Simulation summary

With RPBE, we obtain for the Pt(Ni)–V(Ni) complex in fcc Ni (in the lowest form on its migration path) a solute local moment of 0.3 μB and a defect-induced change in total magnetic moment of -1.0 μB. Calculations on the Co(Nb) defect in Nb in Im-3m, no. 229 with GGA-PBEsol yield a solute local moment of 0.0 μB and a defect-induced change in total magnetic moment of 0.0 μB. With GGA-PBEsol, we obtain for Cr on Pt's site in Pt in Fm-3m a solute local moment of 2.2 μB and a defect-induced change in total magnetic moment of 1.2 μB. Calculations on Co on W's site in W in Im-3m with RPBE yield a solute local moment of 1.7 μB and a defect-induced change in total magnetic moment of 2.3 μB. With RPBE, we obtain for the Mn(Ru) defect in hexagonal close-packed Ru a solute local moment of 2.2 μB and a defect-induced change in total magnetic moment of 1.4 μB. With r²SCAN, we obtain for the Co(Ir) defect in fcc Ir a solute local moment of 2.0 μB and a defect-induced change in total magnetic moment of 2.8 μB. Calculations on the Ti(Fe) defect in ferrite (Fe) with RPBE yield a solute local moment of -0.8 μB and a defect-induced change in total magnetic moment of -3.8 μB. Calculations on the Mn(Cu) defect in fcc Cu with GGA-PBEsol yield a solute local moment of 3.4 μB and a defect-induced change in total magnetic moment of 3.9 μB. Calculations on the S(Co) defect in fcc Co with RPBE yield a solute local moment of 0.1 μB and a defect-induced change in total magnetic moment of -2.5 μB. Calculations on the Mn(Rh) defect in face-centered cubic Rh with GGA-PBEsol yield a solute local moment of 2.7 μB and a defect-induced change in total magnetic moment of 1.8 μB. With RPBE, we obtain for vanadium (V, which isn't a vacancy) on Ag's site in Ag in Fm-3m a solute local moment of 2.9 μB and a defect-induced change in total magnetic moment of 3.5 μB.